{"formula": "BaNCTeCl", "sg": "P21/m", "xc": "SevenNet-l3i5 (machine-learned potential)", "remark": "without LO-TO splitting", "top optical phonon [cm⁻¹]": 2044}